Formula  Symmetry  Theory  Density of states within about 0.2 eV of the Fermi level [states/eV per atom]
NbVCN  I4$_{1}$md, no. 109  mBEEF  0.641